Q: What does RPBE ΔSCF on r²SCAN+rVV10 geometries give for a surface Ta atom (bonded to 6 N; 1.2 Å below the surface's top heavy atom; one of 12 alike) of θ-TaN(0001), with a full layer of NH in the places of the next N (remark: its lab check passed, but had no case like this; an idealized termination; the slab is probably too thin, so it may be 0.4 eV off; its calibration, in a metal, may not carry over)?
A: The Ta 4f7/2 XPS peak position on a Fermi-referenced binding-energy scale calibrated with one measured line is 22.18 eV.